DFT results

- zinc-blende ZnS (space group F-43m), Na on Zn's site next to a vacancy of Zn, charge -1, atom: Zn with 4 S at 2.30 to 2.41 Å and 1 Na at 2.97 Å, 3.0 Å from the defect: r²SCAN QTAIM atomic charge of Zn in the ground state 0.90 e, Bader charge difference Δq of Zn (defective minus pristine crystal) -0.04 e
- one Zn atom on free-standing monolayer 1H-MoSe2 with O in place of one Se of the upper face, where it lands from below: r2SCAN+rVV10 Bader effective charge of Zn, positive for electron loss 0.07 e, local magnetic moment on the Zn atom from Hirshfeld partitioning 0.00 μB, spin moment of the whole cell (N↑ − N↓) 0.0 μB, r_min(Zn–Se) 3.31 Å